When the adsorbed product of the step O-H* + VO(OiPr)3 → O-VO(OiPr)2* + iPrOH on hydroxylated monoclinic HfO₂(1̄11) surface (2.3 terminal OH/nm², 2.3 bridging OH/nm²) (coverage 0.76 per nm²) is calculated with r2SCAN on r2SCAN+rVV10 geometries (remark: the product may have lower forms), the shift of the vacuum level by the adsorbate (relative to the adsorbate-free surface) is -0.21 eV.

We ran r2SCAN on r2SCAN+rVV10 geometries on the adsorbed product of the step O-H* + (O)2AlMe* → (O)3Al* + CH4 (earlier: AlMe3 monomer binds at O-H and loses Me as CH4, then the grafted group loses Me as CH4 to another O-H) on a-SiO₂ functionalized with OH at 4.1 groups/nm² (coverage 0.69 per nm²) (remark: one small patch, and a learned potential made the glass; the surface is metastable, as it has a lower form; the product may have lower forms) and found that its shift of the vacuum level by the adsorbate (relative to the adsorbate-free surface) is -0.30 eV.